Calculations on a C atom (in C3H10N, which has no bond to the surface; bonded to 3 H and C) of reacted HNEtMe (turned into C3H10N (with H from the slab, with no bond to the surface)) on non-crystalline SiO₂ carrying 4.1 OH per nm² of surface (adsorbate coverage of 0.69 per nm²) with PBEsol ΔSCF on r2SCAN+rVV10 geometries (remark: its lab check passed, but had no case like this; one small patch, and a learned potential made the glass; the surface is metastable, as it has a lower form; other products may be lower) yield a C 1s core-level binding energy (CLBE, from the surface's pre-adsorption vacuum level, aligned to one measured peak) of 290.86 eV.